DFT results

KInPo (space group No. 11) by MVS -> hole mass (harmonic mean over directions) 0.147 m_e
Cu$_2$TiS$_2$Te (space group No. 44) by MACE-MPA-0 (machine-learned potential) -> formation energy -0.55 eV per atom
Cr7Ru (space group I4/mmm) by r²SCAN (remark: doubtful) -> volume 13.1 Å³ per atom
ScTi2AlO6 (space group R3), on the lattice of ScTi2VO6 by PBEsol+DMFT -> largest lasting moment of a d shell in the paramagnet 0.918 μB, largest instantaneous moment of a d shell 1.327 μB
YTiCu$_6$ (space group No. 25) by r²SCAN+SOC -> density of states within about 0.2 eV of the Fermi level 0.598 states/eV per atom
NpAl$_2$ (space group No. 227) by PBEsol -> formation energy 0.02 eV per atom
In$_2$GaAlN$_4$ (space group No. 38), uniaxial strain ∥ [100]: -1% by AK13 -> onset of strong absorption (10 per μm) 3.007 eV, reflectance at 589 nm 18.32 %, refractive index at 589 nm 2.473, extinction coefficient at 589 nm 0.219, refractive index at 193 nm 2.402, extinction coefficient at 193 nm 1.085
Sr3CaO4 (space group Pm-3m) by LC-ωPBE -> calculated band gap 10.29 eV
MgAl$_2$GeO$_6$ (space group No. 164) by HSE06+D3(BJ) -> calculated band gap 1.62 eV
MgZn$_3$S$_2$Se$_2$ (space group No. 25), using the CdZn$_3$S$_2$Se$_2$ cell parameters by PBEsol -> bulk modulus 60 GPa
TiFeCoSi (space group No. 93) by SevenNet-0 (machine-learned potential) -> shear modulus (Hill average) 60.31 GPa, Young's modulus (Hill average) 164.4 GPa, highest zone-centre vibration of the computed cell 357.4 cm⁻¹, energy relative to the F-43m order 125.4 meV/atom, Poisson's ratio (Hill average) 0.362, longitudinal speed of sound in a polycrystal 6.407 km/s
C$_2$H$_8$N$_6$NiS$_2$ (space group No. 14), at 2 GPa by MGGAC (remark: doubtful) -> hole mass (harmonic mean over directions) 4.634 m_e